compound & space group & system & theory & remark & result \\
\hline
manganese disulfide (MnS2) & Pm & neutral sulfur self-interstitial (S_i), 24-atom cell, Mn-rich & rVV10 & - & defect formation energy 2.66 eV \\
Al2As2Ga2PSb & Pm & - & HSE06 & - & alloy formation enthalpy from the Pmm2 parent compounds Ga2Al2PAs3 and Ga2Al2PSb3 18.91 meV/atom \\
Ba6InMg2 & Fmmm & - & r2SCAN & - & heat of formation -0.17 eV atom⁻¹ \\
Cu2Ga2ScY & P-3m1 & zirconium-on-scandium substitution (ZrSc), 1 in 6 & PET-OMat-S (machine-learned potential) & - & substitution energy E_sub 0.18 eV \\
AgCu4Ni(10-10) slab & P-3m1 & 9.0 Å film & PBEsol & - & surface energy 1.58 J/m2 \\
AgAuSc & P4/mmm & - & r2SCAN & - & cell volume per atom 18.4 Å³ per atom \\
F4LiMn(001) slab & P2_1/c & 13.1 Å film & PBEsol & - & maximum atom-resolved spin moment 3.327 Bohr magnetons \\
MnNiS4 & - & sheet & HISS & doubtful & calculated largest spacing between adjacent energy levels near the Fermi level 0.851 eV; calculated E_LUMO − E_HOMO 0.851 eV \\
Y2RuAgC & P4/mmm & Cd substituting for Ag, 1 in 6 & PBEsol & - & electronic density of states near the Fermi level (within about 0.4 eV) 0.440 states/eV per atom \\
sodalite-type Mg4N12P6S & - & silver-on-magnesium substitution (AgMg), 25% Ag & vdW-DF-C09 & doubtful & total spin magnetic moment of the cell 0.002 Bohr magnetons; maximum atom-resolved spin moment 0.000 Bohr magnetons \\
BiSb2Sc4 & I-42d & neutral scandium vacancy (VSc), 28-atom cell, from the pure elements & r2SCAN+SOC & doubtful: it includes the strain energy of another functional's geometry & defect formation energy 0.95 eV \\
AlAsGaInP2 & C2 & - & optB88-vdW & doubtful: it includes the strain energy of another functional's geometry & alloy formation enthalpy from the Imm2 parent compounds InAl2P2As and InGa2P2As 1.708 meV/atom \\
Sr2IrGa2 & C2/m & - & PET-OMat-S (machine-learned potential) & - & incompressibility 39 GPa \\
Ta5W4Zn & P4/mmm & - & HISS & - & electronic density of states near the Fermi level (within about 0.2 eV) 0.523 states/eV per atom \\
Bi2CuY6 & P31m & neutral bismuth self-interstitial (Bi_i), 27-atom cell, from the pure elements & LDA & doubtful: it includes the strain energy of another functional's geometry & defect formation energy -1.63 eV \\
CaZrV2O8 & I-4m2 & - & r2SCAN & - & cell volume per atom 12.6 Å³ per atom \\